1. a-Te-Si-Sb-Ag (23 at.% Si, 21 at.% Sb and 5 at.% Ag, balance Te): r2SCAN+rVV10 (remark: a learned potential made the glass; this method failed its lab check; its conductivities tend to be low) thermal conductivity at 100 K from Allen-Feldman theory 0.119 W/mK, thermal conductivity at 150 K from Allen-Feldman theory 0.123 W/mK, thermal conductivity at 200 K from Allen-Feldman theory 0.125 W/mK, thermal conductivity at 250 K from Allen-Feldman theory 0.126 W/mK, thermal conductivity at 400 K from Allen-Feldman theory 0.127 W/mK, thermal conductivity at 500 K from Allen-Feldman theory 0.127 W/mK
2. a-C-B-N (35 at.% B and 9 at.% N, balance C, 2.720 g/cc): r2SCAN+rVV10 (remark: a learned potential made the glass; this method failed its lab check; its conductivities tend to be low) thermal conductivity at 600 K from Allen-Feldman theory 2.86 W/mK